First-principles data

r²SCAN predicts that Hf on the Zr site in amorphous O66.67Zr16.67Si16.67 (mean over sites) (remark: the same calculation in HSE06 failed its lab check; a learned potential made the glass) has a (+/0) charge transition level above the VBM of 0.03 eV and a (0/-) charge transition level above the VBM of 4.20 eV.

r2SCAN+rVV10 gives amorphous Sb38Se62 (at.%) (remark: a learned potential made the glass; its conductivities tend to be high) a Cahill-Pohl minimum thermal conductivity at 300 K of 0.28 W m-1 K-1, a Cahill–Pohl κ_min(T → ∞) of 0.28 W m-1 K-1, a longitudinal sound velocity v_l of 2.34 km s⁻¹ and a shear wave velocity of 1.26 km s⁻¹.

r2SCAN with HSE06's shift gives amorphous Sb41Te32Se27 (at.%) (remark: a learned potential made the glass) an index of refraction at 1550 nm of 4.320.

r2SCAN+rVV10 predicts that amorphous Sb8P13S79 (at.%) (remark: a learned potential made the glass; this method failed its lab check; its conductivities tend to be low) has an Allen-Feldman thermal conductivity at 100 K of 0.142 W m-1 K-1, an Allen-Feldman thermal conductivity at 150 K of 0.154 W m-1 K-1, an Allen-Feldman thermal conductivity at 200 K of 0.159 W m-1 K-1, an Allen-Feldman thermal conductivity at 250 K of 0.163 W m-1 K-1, an Allen-Feldman thermal conductivity at 400 K of 0.167 W m-1 K-1 and an Allen-Feldman thermal conductivity at 500 K of 0.168 W m-1 K-1.

r2SCAN+rVV10 gives amorphous Hf48Al28Si24 oxide (remark: a learned potential made the glass) a Cahill-Pohl minimum thermal conductivity at 300 K of 1.0 W m-1 K-1, a Cahill–Pohl κ_min(T → ∞) of 1.2 W m-1 K-1, a longitudinal sound velocity v_l of 5.31 km s⁻¹ and a shear wave velocity of 2.87 km s⁻¹.

r2SCAN with HSE06's shift predicts that amorphous Ge34Si31Se35 (at.%) (remark: a learned potential made the glass; this method failed a lab check: Tauc gap, between like materials) has a calculated Tauc-plot optical bandgap of 1.152 eV.

r2SCAN+rVV10 gives amorphous ZrO2–SiO2 (61 mol% ZrO2, 39 mol% SiO2) (remark: a learned potential made the glass) a harmonic heat capacity at 500 K of 0.645 J/(g K) and a harmonic heat capacity at 600 K of 0.675 J/(g K).

r2SCAN+rVV10 predicts that amorphous As36Se64 (at.%) (remark: a learned potential made the glass) has a harmonic heat capacity at 500 K of 0.316 J/(g K) and a harmonic heat capacity at 600 K of 0.318 J/(g K).

r2SCAN+rVV10 gives amorphous Si26Te74 (at.%) (remark: a learned potential made the glass) a dens. of 4.705 g/cm3, an E of 17.817 GPa, a mean coordination number of 2.550, a mean bond length ⟨d⟩ of 2.589 Å and an energy of formation of 0.038 eV per atom.

r2SCAN+rVV10 gives amorphous ZrO0.8N0.8 (remark: a learned potential made the glass; this method failed its lab check; its conductivities tend to be low) an Allen-Feldman thermal conductivity at 600 K of 1.16 W m-1 K-1.

r2SCAN+rVV10 gives amorphous As44Se56 (at.%) (remark: a learned potential made the glass; this method failed its lab check; its conductivities tend to be low) an Allen-Feldman thermal conductivity at 100 K of 0.137 W m-1 K-1, an Allen-Feldman thermal conductivity at 150 K of 0.147 W m-1 K-1, an Allen-Feldman thermal conductivity at 200 K of 0.151 W m-1 K-1, an Allen-Feldman thermal conductivity at 250 K of 0.153 W m-1 K-1, an Allen-Feldman thermal conductivity at 400 K of 0.156 W m-1 K-1 and an Allen-Feldman thermal conductivity at 500 K of 0.156 W m-1 K-1.

r²SCAN gives amorphous Cu69Hf31 (remark: a learned potential made the glass) a dens. of 11.161 g/cm3, a mean coordination number of 11.967, a mean bond length ⟨d⟩ of 2.733 Å and an energy of formation of -0.064 eV per atom.